Simulation summary

- the reaction Rh(CH2CHCH2)(CH2CHCH)* → Rh(CH2CHCH2)* + CH2CHCH* on Rh(100): rev-vdW-DF2 length of the breaking Rh-C bond in the transition state 2.51 Å, TS imaginary mode frequency with a frozen slab (absolute value) 128 cm⁻¹, net QTAIM charge on the adsorbate in the transition state -0.33 e, ZPE(TS) − ZPE(reactant state) 0.03 eV